Calculated properties

When MoV in Pm-3m is calculated with LDA, the E_f is -0.1 eV atom⁻¹.

When LaZn4In in Cmmm is calculated with HSE06, the E_f is -0.4 eV atom⁻¹.